DFT results

A neutral Li interstitial in InGaAl2O6 (space group R3) (40-atom cell, from the pure elements) was studied in DFT-LDA (remark: doubtful: it includes the strain energy of another functional's geometry), where its formation enthalpy equals 0.41 eV. A neutral S vacancy (site 3 of 4) in Mg8S4Se3Te (space group P3m1) (48-atom cell, from the pure elements) was studied in PET-MAD-S 1.6 (machine-learned potential), where its formation enthalpy equals 5.02 eV. A neutral missing F atom (VF) in tetragonal BaCdFP (space group P4/nmm, #129) (32-atom cell, from the pure elements) was studied in SevenNet-0 (machine-learned potential), where its formation enthalpy equals 5.02 eV. A neutral Ti-on-Si antisite defect (TiSi) in orthorhombic ordered TiSi0.5Ge0.5 (space group Pmmm, #47) (under -1.2% of biaxial strain in the (100) plane (on the ordered crystal's own axes), 32-atom cell, from the pure elements) was studied in GGA-PBE, where its formation enthalpy equals 0.63 eV. Within r²SCAN, a neutral Zn vacancy in MgZnSe2 (space group P3m1) (36-atom cell, from the pure elements) (remark: doubtful: it includes the strain energy of another functional's geometry) is found to have a formation enthalpy of 4.03 eV. A neutral Be-on-As antisite defect (BeAs) in hexagonal AsBe2K2P (space group P-6m2, #187) (24-atom cell, from the pure elements) was studied in MACE-MPA-0 (machine-learned potential), where its formation enthalpy equals 4.33 eV. Within PBE+D3(BJ), a neutral missing Mo atom (VMo) in trigonal MoNbS2Se2 (space group P3m1, #156) (24-atom cell, from the pure elements) is found to have a formation enthalpy of 5.47 eV. Within GGA-PBE, a neutral O vacancy (next to 6 Mg) in Mg2ZnO3 (space group P-3m1) (under +1.2% of biaxial strain in the (0001) plane ({111} on the underlying cubic axes), 24-atom cell, from the pure elements) is found to have a formation enthalpy of 6.58 eV.